AgF [P6_3/mmc], +2.4% (0001) biaxial strain by LAK -> strain energy 1.856 meV per atom, ⟨σ∥⟩ (tension positive) 1.078 GPa
Ga3Al2P3Sb2 [Imm2] by DFT-HSE06 -> ΔEf -0.43 eV/atom
BaPbBO3Br [P3], +1.2% (0001) biaxial strain by DFT-r2SCAN -> a-axis length 5.178 angstrom, lattice constant c 7.065 angstrom, calculated density 4.892 g/cm3, ⟨dNN⟩ 1.970 angstrom, minimum first-shell coordination distance d_min of Ba 2.592 angstrom, longest Ba bond length in the first coordination shell 2.592 angstrom
MoAuSe4 [P2/m] by HSE03 -> V/N 23.3 Å³/atom
MgAg2GeS4 [I-4] by DFT-PBEsol -> B0 65 GPa
MoSnSSe3 [P3m1] by rVV10 -> ΔEf -0.27 eV/atom
HfV2S4Se2 [P-3m1], using the TiV2S4Se2 cell parameters by r2SCAN+rVV10 -> average DOS within approximately ±0.2 eV of the Fermi level 0.316 states/eV per atom, degree of spin polarisation around EF 80.65 %, largest atomic spin magnetic moment 1.199 μ_B
Sr2AlNbO6 [Fm-3m], +2% biaxial strain in the (001) plane, other dimensions held by GLLB-SC -> calculated bandgap energy 5.29 eV
TiNiAl4 [Amm2] by DFT-r2SCAN -> electron-phonon mass enhancement parameter λ 0.330, electronic mean free path ℓ at 300 K 6.748 nm
LiCd2GaO4 [I-42m], using the LiZn2GaO4 cell parameters by DFT-PBEsol -> calculated bandgap energy 0.99 eV
Rh5Pb3 [Cmmm] by r2SCAN+SOC -> average DOS within approximately ±0.2 eV of the Fermi level 0.604 states/eV per atom
VGaF6 [R-3], +2.25% (0001) biaxial strain by LDA+U -> calculated bandgap energy 2.85 eV
WTiMo2C4 [Pmm2] by DFT-PBEsol -> average DOS within approximately ±0.2 eV of the Fermi level 0.549 states/eV per atom, polycrystalline shear modulus in the Voigt-Reuss-Hill approximation 182.5 GPa, Young's modulus E in the Hill approximation 462.6 GPa, VRH Poisson's ratio 0.267, longitudinal sound speed in the polycrystalline material 7.764 km s⁻¹, transverse sound velocity vt of the polycrystalline aggregate 4.377 km s⁻¹
Cs2CoS2F [P-3m1], ε_[0001] = +1.5%, uniaxial by DFT-r2SCAN -> ε(0) 11.0
Ce3AlN [Pm-3m] by HISS -> calculated bandgap energy 0.00 eV
Pt3Cd [P4/mmm] by DFT-PBEsol -> directionally averaged resistivity–mean free path product 7.387 10⁻¹⁶ Ω m², (ρλ)_ab 5.796 10⁻¹⁶ Ω m², ρ0 × λ (∥ c) 16.39 10⁻¹⁶ Ω m², VRH Poisson's ratio 0.369, longitudinal sound speed in the polycrystalline material 4.068 km s⁻¹, transverse sound velocity vt of the polycrystalline aggregate 1.854 km s⁻¹
PtAlSi [P4/nmm], on the lattice of PtGaSi by DFT-r2SCAN -> ρab (phonon-limited, 300 K) 12.08 uOhm cm, phonon-limited electrical resistivity ρc at 300 K 19.34 uOhm cm, electron-phonon mass enhancement parameter λ 0.566, electronic mean free path ℓ at 300 K 9.457 nm
ZrTi2O6 [Cm] by DFT-PBEsol -> V/N 11.4 Å³/atom
Ga5BAs6 [Pmm2] by DFT-PBEsol -> V/N 20.9 Å³/atom
TlCu2InCl6 [R-3], at 2 GPa by vdW-DF-cx (remark: doubtful: it relaxed to a cell whose proportions differ from the given one's by over 8%) -> wavenumber of the lowest-lying optical phonon at the Brillouin zone centre (negative if imaginary) -32.18 cm^-1
Co2NiAl [P4/mmm], uniaxial [110] strain of -3%, laterally clamped by mBEEF -> magnetic moment per atom 0.74 μB per atom
AlZn3GaSe6 [R3m] by rVV10 -> V/N 23.9 Å³/atom
Al5P2As2Bi [R3m], -0.5% (0001) biaxial strain by HSEsol -> strain energy 0.654 meV per atom, ⟨σ∥⟩ (tension positive) -0.823 GPa
Ti3Ir2Pt [P4/mmm] by DFT-PBEsol (remark: without LO-TO splitting) -> highest optical phonon frequency at Γ 300 cm^-1